DFT results

Compound; Symmetry; Theory; Calculated bandgap energy [eV]
monoclinic Cu(O2)F3; P2/m; HSE06 hybrid DFT; 0.87